DFT results

Crystal	Symmetry	System	Functional	Result
YN	-	(001) film, about 15 Å thick	PBE0@PBE	E$_{vac}$ − E$_{CBM}$ 2.4 eV
Y5Ir3	P4/ncc	Zr substituting for Y (10-fold site), 1 in 20	DFT (r2SCAN)	substitution energy -0.1 eV